First-principles data

Calculations on H on O's site in beta-Ga2O3 (space group C2/m) (on the 4i site with 3 Ga neighbours at a mean 1.87 Å, with the pure elements as reservoirs) with rev-vdW-DF2 with HSE06 band edges (remark: not checked against measurements) yield an E_form (EF at midgap) of 3.07 eV and a most stable charge state with the Fermi level at midgap of 1 e.
Calculations on an interstitial lithium atom (Liᵢ) in WO₃ (space group P2₁/c, #14) (atoms exchanged with reservoirs of the pure elements) with r2SCAN with HSE06 band edges (remark: a lower state may be missing; not checked against measurements) yield an E_form (EF at midgap) of -3.82 eV and a most stable charge state with the Fermi level at midgap of 1 e.
Calculations on sulfur-site phosphorus (PS) in 3R-MoS₂ (Wyckoff site 3a, coordination number 3 with Mo ligands, mean distance 2.40 Å, each chemical potential equal to the energy per atom of the pure element) with r2SCAN+rVV10 with HSE06 band edges (remark: not checked against measurements) yield an E_form (EF at midgap) of 1.25 eV and a most stable charge state with the Fermi level at midgap of -1 e.
Calculations on silicon-site manganese (MnSi) in GeSi₃ (space group P4̄m2, #115) (ordered alloy, host site 2g (neighbors: 2 × Si, 2 × Ge, ⟨d⟩ = 2.38 Å), μi = μi(pure element)) with HSE (remark: a hybrid suits this metal reservoir poorly; not checked against measurements) yield an E_form (EF at midgap) of 1.69 eV, a most stable charge state with the Fermi level at midgap of -1 e, a charge-state +1 formation energy (EF at the VB maximum) of 1.56 eV, a charge-state 0 formation energy (EF at the VB maximum) of 1.69 eV and a charge-state -1 formation energy (EF at the VB maximum) of 2.15 eV.
With r2SCAN with HSE06 band edges, we obtain for yttrium-site arsenic (AsY) in bixbyite Y₂O₃ (Wyckoff site 8a, coordination number 6 with O ligands, mean distance 2.28 Å, each chemical potential equal to the energy per atom of the pure element) (remark: not checked against measurements) an E_form (EF at midgap) of 7.70 eV and a most stable charge state with the Fermi level at midgap of 0.00 e.
Calculations on an interstitial zinc atom (Znᵢ) in InN (atoms exchanged with reservoirs of the pure elements) with r2SCAN with HSE06 band edges (remark: an unsure finite-size correction; a lower state may be missing; not checked against measurements) yield an E_form (EF at midgap) of 0.35 eV and a most stable charge state with the Fermi level at midgap of 2 e.
Calculations on zirconium-site strontium (SrZr) in t-ZrO₂ (atoms exchanged with reservoirs of the pure elements) with HSE (remark: a hybrid suits this metal reservoir poorly; not checked against measurements) yield an E_form (EF at midgap) of 4.17 eV, a most stable charge state with the Fermi level at midgap of -2 e, a charge-state 0 formation energy (EF at the VB maximum) of 6.71 eV and a charge-state -2 formation energy (EF at the VB maximum) of 9.91 eV.
Calculations on indium-site phosphorus (PIn) in InAl₇N₈ (space group Cm, #8) (atomically ordered alloy, each species in equilibrium with its pure elemental phase) with rev-vdW-DF2 with HSE06 band edges (remark: not checked against measurements) yield an E_form (EF at midgap) of -1.48 eV and a most stable charge state with the Fermi level at midgap of 2 e.
Calculations on an interstitial nickel atom (Niᵢ) in Cu₂O (space group Pn3̄m, #224) (atoms exchanged with reservoirs of the pure elements) with HSE (remark: a lower state may be missing; a hybrid suits this metal reservoir poorly; not checked against measurements) yield an E_form (EF at midgap) of 2.31 eV, a most stable charge state with the Fermi level at midgap of 1 e, a charge-state +1 formation energy (EF at the VB maximum) of 1.30 eV and a charge-state 0 formation energy (EF at the VB maximum) of 2.36 eV.
With rev-vdW-DF2 with HSE06 band edges, we obtain for silicon-site phosphorus (PSi) in zircon (ZrSiO₄) (atoms exchanged with reservoirs of the pure elements) (remark: not checked against measurements) an E_form (EF at midgap) of 1.64 eV and a most stable charge state with the Fermi level at midgap of 1 e.
With rev-vdW-DF2 with HSE06 band edges, we obtain for aluminum-site sodium (NaAl) in ScAl₇N₈ (space group Cm, #8) (ordered alloy, Wyckoff position 2a, coordinated by 4 N at an average distance of 1.91 Å, chemical potentials referenced to the elemental phases) (remark: a lower state may be missing; not converged with the cell's size; not checked against measurements) an E_form (EF at midgap) of 4.91 eV and a most stable charge state with the Fermi level at midgap of -2 e.
Calculations on C on As's site in monoclinic As2Se3 (space group P21/c) (on the 4e site with 3 Se neighbours at a mean 2.42 Å, with the pure elements as reservoirs) with HSE (remark: not checked against measurements) yield an E_form (EF at midgap) of 3.17 eV, a most stable charge state with the Fermi level at midgap of 0.00 e, a charge-state +1 formation energy (EF at the VB maximum) of 2.59 eV, a charge-state 0 formation energy (EF at the VB maximum) of 3.17 eV and a charge-state -1 formation energy (EF at the VB maximum) of 4.66 eV.
With HSE, we obtain for silicon-site tungsten (WSi) in 4H-SiC (space group P6₃mc, #186) (Wyckoff site 2a, coordination number 4 with C ligands, mean distance 1.88 Å, each chemical potential equal to the energy per atom of the pure element) (remark: a hybrid suits this metal reservoir poorly; not checked against measurements) an E_form (EF at midgap) of 4.49 eV, a most stable charge state with the Fermi level at midgap of 1 e, a charge-state +2 formation energy (EF at the VB maximum) of 1.89 eV, a charge-state +1 formation energy (EF at the VB maximum) of 2.92 eV, a charge-state 0 formation energy (EF at the VB maximum) of 4.61 eV and a charge-state -1 formation energy (EF at the VB maximum) of 7.73 eV.
With r2SCAN with HSE06 band edges, we obtain for an interstitial aluminum atom (Alᵢ) in B-Ta₂O₅ (atoms exchanged with reservoirs of the pure elements) (remark: a lower state may be missing; not checked against measurements) an E_form (EF at midgap) of -5.62 eV and a most stable charge state with the Fermi level at midgap of 3 e.
Calculations on an interstitial zinc atom (Znᵢ) in HfSiO₄ (space group I4₁/amd, #141) (atoms exchanged with reservoirs of the pure elements) with HSE (remark: a lower state may be missing; not checked against measurements) yield an E_form (EF at midgap) of 3.31 eV, a most stable charge state with the Fermi level at midgap of 2 e, a charge-state +2 formation energy (EF at the VB maximum) of -3.91 eV, a charge-state 0 formation energy (EF at the VB maximum) of 6.40 eV and a charge-state -2 formation energy (EF at the VB maximum) of 18.51 eV.
Calculations on interstitial C in diamond-cubic Ge (space group Fd-3m) (with the pure elements as reservoirs) with rev-vdW-DF2 with HSE06 band edges (remark: an unsure finite-size correction; a lower state may be missing; not checked against measurements) yield an E_form (EF at midgap) of 4.58 eV and a most stable charge state with the Fermi level at midgap of 0.00 e.